## α-AlF3(11-20), reaction Al* + 3 F* + H2(g) → Al vacancy + AlHF2(g) + HF(g) at a top Al atom (originally bonded to 5 F), 1.39 nm² cell
r2SCAN+rVV10 results
remark: this method missed its lab check on which materials etch
overall reaction energy per atom removed: 5.90 eV